Calculated properties

According to r²SCAN on HSE06 geometries, a vacant boron site (VB) in hexagonal BN (at the measured lattice, charge -1, spin 1, about D3h symmetry, nucleus: B with 3 N at 1.44 to 1.45 Å, 2.81 Å from the atom with the most spin, mean of 3 alike) has a ¹¹B nuclear quadrupole coupling eQV_zz/h of 3.69 MHz and a N↑ − N↓ in the atom's Voronoi cell of -0.003 electrons.